Simulation summary

formula  symmetry  case  theory  volume [Å³ per atom]
SnSiO₄  C2, No. 5  -1.5% biaxial strain in the (100) plane  SevenNet-l3i5 (machine-learned potential)  18.7